First-principles data

Task: estimate the r2SCAN result for MgZnO$_{2}$ (Pmc21) with Nb replacing 12.5% of the Mg atoms, i.e. 2.6×10²¹ Nb atoms per cm³ (non-SOC calculation, ordered alloy host at its undoped r2SCAN lattice constants, periodic neutral impurity array) (remark: not checked against measurements).
Answer: ε$_{F}$ − ε$_{c}$ for the undoped host with a jellium background at matched electron concentration 1.576 eV

Q: What does r2SCAN on r2SCAN+rVV10 geometries give for 2H-MoTe2 (P63/mmc) with I on 2.08% of the Te sites (5.4×10²⁰ cm⁻³) (bulk layered crystal, periodic array of neutral dopants, at the undoped r2SCAN+rVV10 lattice, no spin-orbit coupling) (remark: not checked against measurements; the sampled k-points may miss some valleys)?
A: The ε$_{F}$ − ε$_{c}$ for the undoped host with a jellium background at matched electron concentration is 0.127 eV.